NbVO5 in Cm | rev-vdW-DF2 | theoretical energy gap: 1.65 eV